Computed values

Crystal, Symmetry, Method, Free-carrier plasma frequency [eV], Fermi-surface rms average of vF [×10⁵ m/s], ρλ [×10⁻¹⁶ Ω m²], Minimum plasma frequency [eV], Plasma frequency along the direction where it is highest [eV], ρ0λ along the best axis [×10⁻¹⁶ Ω m²]
Ba1 Cu2 Sb2, "I4/mmm, tetragonal", DFT-r2SCAN, 2.76, 4.58, 32.6, 2.52, 2.87, 30.4
Al1 Ni7 Si2, "I4/mmm, tetragonal", DFT-r2SCAN, 3.56, 3.99, 16.6, 3.35, 3.95, 12.7